DFT results

Crystal	Space group	Case	Method	Remark	Result
titanium copper antimonide TiCuSb	I4/mmm, tetragonal	-	SG4	doubtful: it includes the strain energy of another functional's geometry	formation energy -0.3 eV per atom
Rb2ZrCl2I4	C2/m, monoclinic	(001) surface, 6.4 Å film	DFT-HSE06	-	calculated band gap 3.0 eV